r²SCAN+U+rVV10 run on V3TeCl7 in P3m1 finished: hole mass (in the ab plane) = 36 m_e